Na2Cd3P4O14 (P-1, #2) by DFT (r2SCAN) -> valence-band hole effective mass at an angle of 24° to a 4.8 m₀, hole effective mass along a direction 18° from [10−1] 6.0 m₀
FeBiO3 (R3m, #160) by r2SCAN+U -> valence-band hole effective mass within the ab plane 1.3 m₀, c-axis hole mass mh,c 2.1 m₀
CuGdCaSe2S (Cmcm, #63) by DFT (r2SCAN) -> hole mass along the a-axis 0.94 m₀, c-axis hole mass mh,c 1.1 m₀, hole effective mass along b 1.4 m₀
Ba4P2Se (I41/amd) by r2SCAN+rVV10 -> valence-band hole effective mass within the ab plane 1.4 m₀, c-axis hole mass mh,c 2.6 m₀
Al2NiO4 (Imma, #74) by r2SCAN+U -> hole effective mass along b 0.62 m₀, c-axis hole mass mh,c 2.9 m₀
C18H18CoN4O6 (P-1, #2) by r2SCAN+rVV10 -> mh* along [101] 23 m₀
V3NbO10 (P-4m2, #115) by r2SCAN+rVV10 -> valence-band hole effective mass within the ab plane 2.2 m₀, c-axis hole mass mh,c 3.2 m₀
ZrCe2Se5 (Pnma, #62) by DFT (r2SCAN) -> hole effective mass along b 8.0 m₀, c-axis hole mass mh,c 32 m₀, hole mass along the a-axis 36 m₀
C20H18N8NiS4 (P-1, #2) by r2SCAN+rVV10 -> hole effective mass at 8° from the c axis 3.8 m₀, valence-band hole effective mass at an angle of 9° to a 39 m₀
LiHgGaF6 (P-31c) by DFT (r2SCAN) -> valence-band hole effective mass within the ab plane 2.2 m₀, c-axis hole mass mh,c 1.4 m₀
Sc2TbLi3Se6 (C2/m, #12) by DFT (r2SCAN) -> m* of holes at 3° from the normal to (001) 0.70 m₀, hole effective mass along b 0.82 m₀, valence-band hole effective mass at an angle of 3° to a 0.85 m₀
Cu2O (I41/amd) by DFT (r2SCAN) -> valence-band hole effective mass within the ab plane 2.6 m₀, c-axis hole mass mh,c 3.0 m₀ [experimental value: Cu2O (phase not stated): hole mass 0.58 m_e (smallest effective mass)]
Ba2CuNpS5 (Cmc21) by r2SCAN+rVV10 -> hole mass along the a-axis 1.5 m₀, c-axis hole mass mh,c 3.3 m₀
La4N2Te2S (C2/m, #12) by r2SCAN+rVV10 -> effective mass of holes at 7° to the bc-plane normal 0.31 m₀, hole effective mass at 7° from the c axis 0.88 m₀, hole effective mass along b 4.7 m₀
MgRb4As2 (R-3m, #166) by r2SCAN+rVV10 -> valence-band hole effective mass within the ab plane 2.4 m₀, c-axis hole mass mh,c 14 m₀
Y2CoS2O14Te2 (P-1, #2) by r2SCAN+U -> valence-band hole effective mass at an angle of 6° to a 4.2 m₀, effective mass of holes at 12° to the ac-plane normal 26 m₀
TbNd2Rb3Te6 (C2/m, #12) by r2SCAN+rVV10 -> hole effective mass along b 0.39 m₀, hole mass along the a-axis 0.39 m₀, hole effective mass mh* normal to the (001) plane 2.4 m₀
MnSb2O6Te (C2/c, #15) by r2SCAN+U -> hole effective mass along b 6.3 m₀
HoB12H12 (C2/c, #15) by DFT (r2SCAN) -> hole mass along the a-axis 1.9 m₀, hole effective mass along b 25 m₀
HgCeCsS3 (Cmcm, #63) by r2SCAN+rVV10 -> hole mass along the a-axis 30 m₀
SnTiO3 (P2_1/m, #11) by r2SCAN+rVV10 -> hole effective mass at 3° from the c axis 0.56 m₀, effective mass of holes at 3° to the bc-plane normal 1.9 m₀, hole effective mass along b 6.6 m₀
ZnRb2CsCl5 (I4/mcm, #140) by r2SCAN+rVV10 -> valence-band hole effective mass within the ab plane 32 m₀, c-axis hole mass mh,c 1.2 m₀
UAg2Cs2Te4 (C2/m, #12) by r2SCAN+rVV10 -> hole effective mass along b 0.35 m₀, valence-band hole effective mass at an angle of 3° to a 2.4 m₀, m* of holes at 3° from the normal to (001) 29 m₀
Sn(SeO3)2 (R3) by r2SCAN+rVV10 -> valence-band hole effective mass within the ab plane 7.7 m₀, c-axis hole mass mh,c 3.2 m₀